Computed values

r2SCAN+U predicts that SnMn$_{2}$ZnO$_{6}$ (R3, #146) has an average frequency weighted by the Zn partial VDOS of 158 cm-1, an average frequency weighted by the Mn partial VDOS of 271 cm-1, an average frequency weighted by the Sn partial VDOS of 206 cm-1 and an average frequency weighted by the O partial VDOS of 431 cm-1. r²SCAN predicts that LiNaSiF$_{6}$ (P312, #149) has an average frequency weighted by the Na partial VDOS of 187 cm-1, an average frequency weighted by the Li partial VDOS of 375 cm-1, an average frequency weighted by the Si partial VDOS of 567 cm-1 and an average frequency weighted by the F partial VDOS of 359 cm-1.